Simulation summary

With GGA-PBEsol, we obtain for Hf_Ta (site 1 of 3) in S₃Ta₂ [P6₃22] (1 in 24) a density of states within about 0.4 eV of the Fermi level of 0.437 states/eV per atom.
Calculations on a neutral Ir-on-W antisite in NbWIr2 [Pmmm] (32-atom cell, from the pure elements) with r²SCAN yield a formation energy of -0.2 eV.